First-principles data

When the (010) surface of Ca2AlSbO6 (P21/c) (ending in 2 O over Ca, from the bulk band edges) is calculated with r2SCAN, the ionisation energy is 7.18 eV.
When a (100) slab of LiCa2InGe2 (Pnma) (LiCa-terminated, with CaIn beneath, from the bulk band edges) is calculated with HSE06, the ionisation energy is 2.23 eV.
When a (110) slab of Hf3GeO8 (P-43m) (HfGeO4-terminated, with 2 O beneath, from the bulk band edges) is calculated with HSE06, the ionisation energy is 7.80 eV.
When a (011) slab of AgPdRhO4 (Imma) (terminated by half a layer of Pd, with Ag beneath, from the bulk band edges) is calculated with HSE06, the ionisation energy is 5.15 eV.
We ran HSE06 on a (102) slab of BeAl2SiN4 (I-42m) (BeAl2SiN4-terminated, with BeAl2SiN4 beneath, from the bulk band edges) and found that its ionisation energy is 7.16 eV.
When a (110) slab of MnP4 (Cc) (terminated by half a layer of P, with P and MnP beneath, from the bulk band edges) is calculated with r2SCAN, the ionisation energy is 5.07 eV.
We ran r2SCAN on a (110) slab of CaTiGeO5 (C2/c) (O-terminated, with CaGeO beneath, from the bulk band edges) and found that its ionisation energy is 7.87 eV.
When a (100) slab of SrAg2SiSe2S2 (C2) (Ag-terminated, with SeS beneath, from the bulk band edges) is calculated with HSE06, the ionisation energy is 4.91 eV.
When a (100) slab of Bi2In4S9 (P2_1/m) (BiS3-terminated, with BiIn beneath, from the bulk band edges) is calculated with r2SCAN+rVV10, the ionisation energy is 6.77 eV.
We ran HSE06 on the (010) surface of Ca5Sn2As6 (Pbam) (ending in Ca over As, from the bulk band edges) and found that its ionisation energy is 2.74 eV.
We ran r2SCAN on the (111) surface of Ca3InN3 (Cmcm) (ending in Ca over CaN, from the bulk band edges) and found that its ionisation energy is 2.77 eV.
We ran HSE06 on a (01-12) slab of Sr3YCoO6 (R-3c) (terminated by half a layer of Co, with O beneath, from the bulk band edges) and found that its ionisation energy is 5.26 eV.
We ran HSE06 on a (100) slab of BaSr2GaO4F (I4/mcm) (Sr-terminated, with 2 O beneath, from the bulk band edges) and found that its ionisation energy is 5.20 eV.
We ran HSE06 on a (101) slab of Rb2CrF5 (Pnma) (Rb-terminated, with 2 F beneath, from the bulk band edges) and found that its ionisation energy is 6.79 eV.
When the (001) surface of La11Y5O24 (C2) (ending in LaO2 over La2O, from the bulk band edges) is calculated with r2SCAN, the ionisation energy is 4.12 eV.
We ran HSE06 on a (11-20) slab of AgC2N3 (P3_121) (N-terminated, with 2 C, 2 N, N, 2 Ag (out of Ag3C2N4) and 2 C beneath, from the bulk band edges) and found that its ionisation energy is 7.41 eV.
We ran r2SCAN+rVV10 on a (10-14) slab of RbCeSe2 (R-3m) (Se-terminated, with RbCe beneath, from the bulk band edges) and found that its ionisation energy is 3.37 eV.
When a (101) slab of BaSr3Ti4O12 (P4/mmm) (terminated by O (out of SrO), with TiO (out of TiO2), O (out of SrO), TiO (out of TiO2) and BaO beneath, from the bulk band edges) is calculated with HSE06, the ionisation energy is 7.30 eV.
We ran r2SCAN+rVV10 on a (111) slab of sulvanite-type Cu3VTe4 (V-terminated, with 4 Te beneath, from the bulk band edges) and found that its ionisation energy is 4.41 eV.
When a (131) slab of Ca5SnTe6 (C2/m) (Ca5SnTe6-terminated, with Ca5SnTe6 beneath, from the bulk band edges) is calculated with r2SCAN+rVV10, the ionisation energy is 4.67 eV.
We ran r2SCAN on the (100) surface of orthorhombic BaF2 (Pnma) (ending in F over F and 2 Ba, from the bulk band edges) and found that its ionisation energy is 7.88 eV.
When a (101) slab of GdPS (Pnma) (Gd-terminated, with Gd and S beneath, from the bulk band edges) is calculated with HSE06, the ionisation energy is 4.25 eV.
When a (010) slab of Sr2Ta2O7 (Cmcm) (Sr-terminated, with 2 O beneath, from the bulk band edges) is calculated with HSE06, the ionisation energy is 7.44 eV.
When a (010) slab of KMo2O2Cl7 (C2/c) (terminated by Cl (out of KCl3), with O2Cl2, 2 Mo, 2 Cl, KCl2 (out of KCl3) and KCl3 beneath, from the bulk band edges) is calculated with HSE06, the ionisation energy is 7.66 eV.